compound & symmetry & functional & result \\
\hline
Sr2Ag4In3 & Cmce & r2SCAN meta-GGA & plasma frequency 4.17 eV; Fermi-surface rms average of vF 6.47 ×10⁵ m/s; ρ·λ 19.5 ×10⁻¹⁶ Ω m²; minimum plasma frequency 3.99 eV; maximum Drude plasma frequency 4.37 eV; electrical resistivity times electron mean free path (ρ·λ) for transport along the best axis 17.7 ×10⁻¹⁶ Ω m² \\
tantalum molybdenum telluride (TaMo2Te6) & C2/m & r²SCAN+rVV10 & mean Ta Bader volume 15.5 Å^3; mean Mo Bader volume 15.9 Å^3; mean Te Bader volume 31.8 Å^3 \\